| formula | case | method | remark | P 2p3/2 core-level binding energy (CLBE, from the surface's pre-adsorption vacuum level, aligned to one measured peak) [eV] | P 2p3/2 binding energy shift relative to the substrate peak [eV] |
|---|---|---|---|---|---|
| clean (110) surface of InP | surface P atom (bonded to 3 In, and to F of the adsorbate; 0.4 Å below the adsorbate-free surface's top heavy atom) beside reacted XeF2 (split into Xe (with no bond to the surface), F (on P) and F (on In)), adsorbed at a surface density of 0.68 × 10¹⁴ per cm² | PBEsol ΔSCF on r2SCAN+rVV10 geometries | its lab check passed, but had no case like this; other products may be lower | 135.28 | 1.77 |